rutile TiO₂ (No. 136), W substitutional on Ti (WTi), charge 0, spin 1, about Cs symmetry, nucleus: O with 2 Ti at 1.95 to 2.00 Å and 1 W at 1.99 Å, 4.6 Å from the atom with the most spin, mean of 2 alike by r2SCAN on HSE06 geometries → net spin on the atom (in its Voronoi cell) 0.039 electrons
TaC (No. 225), interstitial Ar diffusion, in its equilibrium configuration Ar kicks out a host C atom and occupies its site by RPBE on rescaled r2SCAN geometries (remark: not checked against measurements; the small cell strains the interstitial, raising its energy; the small cell strains the saddle, raising its energy; a lower path may have been missed) → migration barrier for diffusion in three dimensions (without zero-point energy) 3.33 eV, migration barrier for diffusion in three dimensions (with zero-point energy from r2SCAN) 3.33 eV
an extra Mo atom in amorphous SiO2 of ordinary density, built by bond switching, charge +1, mean over cells by PBEsol on r2SCAN geometries (remark: not checked against measurements; the glass is a bond-switching model) → barrier to migrate 10 Å from its lowest site 0.76 eV
cuprite Cu₂O, Ti substitutional on Cu (TiCu), at the chemical-potential limit giving the lowest formation energy, Δμ(Ti) = -6.86 eV, Δμ(Cu) = 0 eV (elemental references) by r2SCAN with HSE06 band edges (remark: not checked against measurements) → formation energy with Fermi level at valence band top (charge 0) 5.73 eV